According to scalar-relativistic r2SCAN, an isolated pair of neutral V and Hg atoms (lowest electronic state found, relative to the separate atoms) (remark: not checked against measurements; r2SCAN's free V atom has a configuration that isn't the lowest in CCSD(T)) has an interatomic potential at 1.6 Å of 14.81 eV, an interatomic potential at 1.8 Å of 6.507 eV, an interatomic potential at 2 Å of 2.638 eV, an interatomic potential at 2.2 Å of 0.849 eV, an interatomic potential at 2.4 Å of 0.006 eV and an interatomic potential at 2.6 Å of -0.323 eV. At the rev-vdW-DF2 level, the loss of one Cl atom from adsorbed SiCl₃ to the Co/Si-terminated CoSi₂(110) surface, leaving SiCl₂* and Cl* (remark: this method missed its lab check) shows a forward activation barrier from the adsorbed reactant of 0.15 eV. At the RPBE//r2SCAN+rVV10 level, the ligand transfer F* + Al(C2H5)3 → C2H5* + AlF(C2H5)2, which hands C2H5 to a top Zn atom (originally bonded to 4 F and 1 O) on fluorine-passivated wurtzite ZnO(10-10) with 11.9 fluorine atoms per nm² (A = 1.34 nm² per surface cell) (remark: not checked against measurements; a structure isn't fully relaxed; its electronic state is in doubt; the surface is metastable, as it has a lower form) shows an E_ads before reaction (negative = bound) of 0.17 eV. At the r2SCAN+rVV10 level, the reaction P=O + NH3 → P(NH2)-OH of one molecule with one P=O bond in borophosphosilicate glass (BPSG) with 3 B and 2 P atoms per 14 Si atoms (Si₂₈B₆P₄O₇₅ cell) (at one 1.45 Å bond picked as typical, with the attacked P bonded to O at 1.45, O at 1.56, O at 1.57 and O at 1.58 Å, and the double bond's O to 1 P, before the molecule comes) (remark: the glass is a bond-switching model) shows a Bader charge on P at the site of attack of 3.77 e and a q_Bader(double-bond O) of -1.46 e. According to r²SCAN, a Ga atom (with a share of the trapped electrons; neighbours O at 1.90, 1.96 and 1.99 Å; nearest metal Ga at 2.49 Å; 1.62 Å from the defect) at an O vacancy (charge 0; the missing O was bonded to 3 Ga; nearest metals Ga at 1.6 Å, Ga at 1.6 Å, Ga at 3.0 Å, Ga at 3.1 Å and Ga at 3.8 Å) in non-crystalline Ga₂O₃ (remark: a learned potential made the glass) has an excess s-electron population in the atomic sphere over that of the same atom in the absence of the defect of 0.13. According to CCSD(T)//ωB97X-D3(BJ), the gas-phase insertion NbI5 + SiH2 → Nb(SiH2I)I4 (remark: the same calculation in ωB97M-V missed its lab check on transition metals' reaction enthalpies; the bond is only partly broken in the product) has an enthalpy change from reactants to products at 298 K of -242.6 kJ mol⁻¹. At the r2SCAN+rVV10 level, Ag ad-cluster of 2 atoms on W(110) (most favorable lying-down configuration) shows a r_min(Ag-Ag) within the cluster of 3.02 Å, a shortest distance to a surface W atom of 2.69 Å, a total Bader charge of the cluster of -0.40 e, a Hirshfeld net spin population N↑ − N↓ of the cluster of 0.0 μ_B and a metal–support adhesion energy of the whole cluster, with the free cluster held in its adsorbed shape (positive if bound) of 5.11 eV. At the LDA level, Pca2₁ HfO₂ with 3.12% Mg on cation sites, compensated by vacancies on 1.56% of O sites (epitaxial constraint: polar phase (001), biaxial strain -2%, orientation of lowest energy for this phase, 1 SQS, Hf₃₁MgO₆₃) (remark: not checked against measurements) shows an energy relative to the polar orthorhombic Pca2_1 film of -25.7 meV per formula unit. According to r²SCAN, tantalum (Im-3m) (relaxed [100] tensile loading at a fixed hydrostatic pressure of 4 GPa, with the pressurized crystal as the stress and strain reference) has a transverse strain perpendicular to the loading direction and to [010] at 1% tensile strain of -0.4 %, a transverse strain perpendicular to the loading direction and to [010] at 2.5% tensile strain of -0.9 %, a transverse strain perpendicular to the loading direction and to [010] at 5% tensile strain of -1.8 %, a transverse strain perpendicular to the loading direction and to [010] at 7.5% tensile strain of -2.6 %, a transverse strain perpendicular to the loading direction and to [010] at 10% tensile strain of -3.4 % and a transverse strain perpendicular to the loading direction and to [010] at 12.5% tensile strain of -4.2 %. At the LAK with a full core hole on r2SCAN geometries level, an O atom (neighbours Ga at 1.94 Å (which has 4 O), Ga at 1.98 Å (3 O), In at 2.23 Å (6 O), In at 2.41 Å (5 O); 1.71 Å from the defect) at an O vacancy (charge 0; the missing O was bonded to 1 In and 2 Ga; nearest metals Ga at 1.4 Å, In at 1.9 Å, Ga at 2.0 Å, In at 3.5 Å and In at 3.6 Å) in amorphous In-Ga-Zn oxide (In:Ga:Zn = 4:1:1) (remark: such values missed their lab check; a learned potential made the glass) shows an O K-edge absorption onset shift relative to the same atom without the defect of 0.17 eV and a change in oxygen K-edge X-ray absorption centroid energy from that of the same atom without the defect of -0.29 eV. According to transition-state theory on PBEsol with r2SCAN+rVV10's prefactor, an isolated Cu adatom on Mo(110) under 1.5% biaxial compressive strain (remark: not checked against measurements) has a k_hop per path along the easiest direction (T = 25 °C) of 4.5e+07 s⁻¹, a k_hop per path along the easiest direction (T = 100 °C) of 3.4e+08 s⁻¹, a k_hop per path along the easiest direction (T = 250 °C) of 3.5e+09 s⁻¹ and a k_hop per path along the easiest direction (T = 400 °C) of 1.3e+10 s⁻¹. At the ωB97M-V//PBE0-D3(BJ) level, gaseous SCl shows a ground-state spin multiplicity (2S+1) of 2. At the HSE06 level, a Si vacancy near the interface of coherently strained Si₀.₅Ge₀.₅ on a Si(001) substrate (0.7 Å into the Si from interface 1, at a site bonded to 1 Ge + 3 Si, Fermi level at the VBM of Si0.5Ge0.5, against Si) (remark: one site in one model; the defect moves or rebonds away from this site; not checked against measurements) shows a formation energy, charge state -1 of 3.55 eV and a formation energy, charge state -2 of 4.07 eV. According to transition-state theory on rev-vdW-DF2//r2SCAN+rVV10, ethanethiol adsorbed on amorphous Al₂O₃ surface bearing 7.2 OH groups per nm² (slab cell with a surface area of 1.11 nm²) (remark: not checked against measurements; one patch of a glass that a learned potential made; the slab has a lower form) has a molecular desorption activation energy from the local Arrhenius slope at 250 °C of 0.64 eV, a common logarithm of k_des in s⁻¹ for the molecularly adsorbed species leaving intact at 150 °C of 9.4, a common logarithm of k_des in s⁻¹ for the molecularly adsorbed species leaving intact at 250 °C of 10.9, a common logarithm of k_des in s⁻¹ for the molecularly adsorbed species leaving intact at 350 °C of 11.8 and a common logarithm of k_des in s⁻¹ for the molecularly adsorbed species leaving intact at 450 °C of 12.5. According to ωB97M-V//ωB97X-D3(BJ), the gas-phase abstraction Ru(cymene)(tmm) + H → Ru(cyclo[C(CH(CH2)(CH3))CHCHC(CH3)CHCH])(tmm) + H2 (cymene: p-cymene, tmm: trimethylenemethane) (remark: this method missed its lab check on transition metals' reaction enthalpies) has an enthalpy change from reactants to products at 298 K of -7.8 kJ mol⁻¹, a ΔGr at 1 bar and 100 °C of -16.8 kJ mol⁻¹, a ΔGr at 1 bar and 200 °C of -19.6 kJ mol⁻¹, a ΔGr at 1 bar and 300 °C of -22.5 kJ mol⁻¹ and a ΔGr at 1 bar and 400 °C of -25.5 kJ mol⁻¹. According to r²SCAN, a-In-Ga-Zn-O (In:Ga:Zn = 2:1:1) containing an O_i defect (at a site where it rests at charge 0 as a peroxide ion, with O bonded to Zn at 2.09 Å, Zn at 2.13 Å, In at 2.36 Å, and O bonded to Ga at 1.95 Å, Zn at 2.08 Å, In at 2.36 Å) (remark: a learned potential made the glass; not checked against measurements, and a related check on crystals missed; a single hole may be bound too weakly; one site in one model; includes a lasting rearrangement of the glass) has a correlation energy U of -0.33 eV. At the PW6B95-D3(BJ)//ωB97X-D3(BJ) level, the gas-phase SnCl₂ + Si₂H₆ ligand-exchange product complex before dissociation into SnHCl and SiH₃SiH₂Cl (spin singlet) (remark: not checked against measurements) shows a ΔH(298 K) relative to separated reactants of 25.7 kJ mol⁻¹. At the r2SCAN+rVV10 level, isolated Zr atom on a suspended pristine 1T-SnS₂ monolayer (at its most stable site) (remark: the spin state depends on the k-mesh) shows a local magnetic moment on the Zr atom from Hirshfeld partitioning of 0.00 μ_B and a total spin moment M_tot of 0 μ_B. According to r²SCAN, a freestanding [100]-oriented nanowire, 0.61 nm in diameter, of copper (Fm-3m) (resolved by projection on spheres around the atoms, axial current, 300 K, 9 atoms in the 1D unit cell) has a fraction of the ballistic conductance carried by undercoordinated atoms of 86.0 %. According to HSE06 on r2SCAN geometries, InP (F-43m) with C replacing 3.12% of the P atoms (6.1×10²⁰ cm⁻³) (neutral dopants in a periodic supercell, lattice constants fixed at the undoped r2SCAN+rVV10 values, without SOC) (remark: not checked against measurements) has a Fermi-surface band velocity as a fraction of the undoped band's, corrected for folding by the dopant superlattice of 0.98, a spectral weight retained by the unfolded band at EF of 99 %, a C-projected weight of the band at EF of 2.6 % and a contribution of the replaced host atom to the band at the Fermi surface before doping of 2.3 %. At the r2SCAN+rVV10 level, the etch step SF6(g) → F (on 1 Al) + SF5 (on 2 Ru), where the SF5 is held only through its F, with no bond from its S to the surface (SF6 breaking its S-F bond) on adsorbate-free RuAl(110) (A = 1.00 nm² per surface cell) (remark: not checked against measurements; r2SCAN+rVV10's magnetism here may be an artefact) shows an Ea from the adsorbed state of 0.31 eV, an energy of the transition state relative to the isolated reactants of 0.03 eV, a reverse reaction barrier of 3.01 eV and an effective barrier, defined as the largest rise from any state to a later state of 0.31 eV. According to RPBE//rev-vdW-DF2, an adlayer of CH₃O on the Si termination of C54-structured TiSi₂(111) (lateral cell area: 1.36 nm²) (remark: not checked against measurements; the surface itself rearranges; lies above a mixture of thinner and denser layers in rev-vdW-DF2) has an adsorbate formation energy, averaged over all adsorbates at 4.4/nm², with respect to CH₄(g), H₂O(g) and H₂(g) of 0.74 eV. At the r²SCAN level, an O atom (bonded to 1 Ga and 2 Zn; 3.09 Å from the defect) at an O vacancy (charge +2; the missing O was bonded to 1 Ga and 2 Zn; nearest metals Zn at 2.3 Å, Zn at 2.6 Å, Zn at 2.7 Å, Zn at 2.7 Å and Ga at 3.1 Å) in a-GaZnO (Ga:Zn = 1:5) (remark: not checked against measurements; a learned potential made the glass; includes a lasting rearrangement of the glass; without the cell's charged background, about 0.2 eV higher per unit of positive charge; with the core hole its sign may differ) shows an initial-state O 1s core-level shift (CLS) from the mean O binding energy in the defect-free film of -0.35 eV and an initial-state oxygen 1s core-electron binding energy minus that of the same atom without the defect of 0.17 eV. At the LDA level, a 4-layer stack of BN in Ab Ba Ac Ca stacking (stacking sequence read from the bottom up, capital letters denote anions) (remark: not checked against measurements) shows an in-plane lattice constant held at the single-layer value of 2.489 Å, a Δφ (electrostatic potential in vacuum, above minus below) of 149.9 mV and an out-of-plane 2D polarization (positive upward) of 1.327 pC/m.